Computed values

## hafnium selenide Hf3Se2, neutral hafnium vacancy (V_Hf) (10-fold site) in a sheet, 20-site supercell
N12 results
calculated energy of the lowest unoccupied state relative to the highest occupied state: 0.000 eV

## zirconium telluride Zr5Te6 (space group No. 164), molybdenum at the zirconium position (Mo_Zr) (site 2 of 4), on 1 of 15 sublattice sites
PBEsol results
density of states within about 0.4 eV of the Fermi energy: 0.642 states/eV per atom

## Y-Rh-Zn compound Y2Rh2Zn (space group No. 71), aluminum at the zinc position (Al_Zn), 16.7% Al doping
PBEsol results
density of states within about 0.4 eV of the Fermi energy: 0.540 states/eV per atom

## La-In-Sn compound La6InSn2 (space group No. 189)
r2SCAN+D3(BJ)-ATM results
density of states within about 0.2 eV of the Fermi energy: 1.185 states/eV per atom

## Pd-Pt-Cu compound PdPt5Cu4 (space group No. 10)
EAM (force field) results
bulk modulus K: 185 GPa

## Ti3Ni4 (space group R-3), Zr substituting for Ni (8-fold site), 6.25% Zr
r2SCAN results
unit-cell edge length a: 11.25 Å
length of lattice vector c: 5.065 Å
average bond length at the dopant site (8 nearest neighbors): 2.648 Å
relative variation of the volume per atom: 2.885 %

## Heusler NbRu2Al, tin at the aluminum position (Sn_Al), on 1 of 8 sublattice sites
r2SCAN results
unit-cell edge length a: 6.176 Å
average bond length at the dopant site (8 nearest neighbors): 2.718 Å
relative variation of the volume per atom: 1.069 %

## Sr4RuGaO8 (space group Cmmm)
LDA results
remark: not the ground state; doubtful: the moment doesn't fit the electron count, so bands are partly filled on this k-mesh
calculated width of the largest electronic gap close to EF: 1.058 eV
calculated energy of the lowest unoccupied state relative to the highest occupied state: 0.000 eV

## BaPbF6 (space group R-3m), O substituting for F, 2.08% O
PBEsol results
remark: doubtful
calculated width of the largest electronic gap close to EF: 1.174 eV

## ordered Cd0.125Hg0.875S0.5Se0.5 (space group No. 6)
HSE06 results
calculated width of the largest electronic gap close to EF: 0.219 eV
calculated energy of the lowest unoccupied state relative to the highest occupied state: 0.219 eV

## Ge1 Mg1 O6 Sc2 (space group No. 146), zirconium at the scandium position (Zr_Sc) (site 1 of 2), on 1 of 14 sublattice sites
HSE06 results
energy of substitution: 2.58 eV

## Ni-In compound Ni5In (space group No. 65), (100) slab, 3.6 Å thin film
PBEsol results
surface energy: 2.02 J/m2

## Ta-Nb-Ru-Co compound Ta2NbRu4Co5 (space group No. 6), neutral cobalt vacancy (V_Co) (next to 4 Co, 2 Nb, 4 Ru and 2 Ta), 24-site supercell
PBEsol results
density of states within about 0.4 eV of the Fermi energy: 1.127 states/eV per atom

## ordered Hg0.25Zn0.75S0.625Se0.375 (space group No. 160), neutral sulfur vacancy (V_S) (site 1 of 5), 48-atom supercell, referenced to the pure elements
optPBE-vdW results
remark: doubtful: it includes the strain energy of another functional's geometry
formation enthalpy: 0.33 eV

## calcium silver gold phosphide CaAgAu3P2 (space group No. 38)
r2SCAN results
remark: doubtful: the cell and its end members may not have kept one structure
mixing energy relative to CaAg4P2 and CaAu4P2 in the P42/mnm structure: -20.60 meV/atom

## C1 Hf1 N3 Zr3 (space group No. 99), (110) slab, 6.9 Å thin film
PBEsol results
surface energy: 1.64 J/m2